formula & method & result \\
\hline
orthorhombic YScO$_{3}$(001)/tetragonal CuInSe$_{2}$(110) junction & r2SCAN+rVV10 & work of separation per unit area 1.19 J/m²; minimum atom–atom distance between film and substrate 1.93 angstrom; interface dipole barrier -1.34 eV \\
cubic Na(110)/tetragonal MoO$_{2}$(101) junction & r2SCAN+rVV10 & work of separation per unit area 1.40 J/m²; minimum atom–atom distance between film and substrate 2.17 angstrom \\
cubic YNiSb(110)/rhombohedral LaAlO$_{3}$(10$\bar{1}$4) junction & r2SCAN+rVV10 & work of separation per unit area 1.05 J/m²; minimum atom–atom distance between film and substrate 1.97 angstrom; interface dipole barrier 0.483 eV \\
R-3c Ti2O3(11-20) on Fm-3m Cu(111), fit 3 & r2SCAN+rVV10 & work of separation per unit area 1.49 J/m²; minimum atom–atom distance between film and substrate 2.05 angstrom; contact potential difference V$_{CPD}$ -1.18 eV \\
hexagonal CaIn$_{2}$P$_{2}$(0001)/cubic BN(110) junction & r2SCAN+rVV10 & work of separation per unit area 1.02 J/m²; minimum atom–atom distance between film and substrate 2.36 angstrom; interface dipole barrier -0.0467 eV \\
cubic RbBr(100)/cubic BaSe(100) junction & r2SCAN+rVV10 & work of separation per unit area 0.524 J/m²; minimum atom–atom distance between film and substrate 3.39 angstrom; interface dipole barrier -0.675 eV \\
orthorhombic BaB$_{2}$Se$_{6}$(001)/hexagonal MoTe$_{2}$(0001) junction & r2SCAN+rVV10 & work of separation per unit area 0.270 J/m²; minimum atom–atom distance between film and substrate 3.57 angstrom; interface dipole barrier -0.0258 eV \\
orthorhombic CsO(011)/cubic SrTiO$_{3}$(110) junction & r2SCAN+rVV10 & work of separation per unit area 0.335 J/m²; minimum atom–atom distance between film and substrate 3.12 angstrom; interface dipole barrier -2.16 eV \\